Computed values

crystal, space group, case, method, remark, average electron effective mass [m0]
bismuthyl iodide, -, "2D form, +2.25% biaxial strain in its plane", DFT-r2SCAN, -, 0.19
CdIn2GeP4, I-42m, -, TM, -, 0.08
Cd3STe2, Imm2, "-3% biaxial strain in the (001) plane, other dimensions held", SOGGA, -, 0.08
SrAgTeCl, P4/nmm, -, WC, -, 0.19
Ca5S4Se, C2/m, -, DFT (LDA), doubtful, 0.40
Cs2AuH5, I4mm, -1% biaxial strain in the (001) plane, DFT-PBEsol, -, 0.71
WAlO4, C2/m, +1% biaxial strain in the (100) plane, DFT (LDA), doubtful, 3.32
BaPbSn2O6, Amm2, "+1% biaxial strain in the (001) plane, other dimensions held", DFT-PBEsol, -, 0.36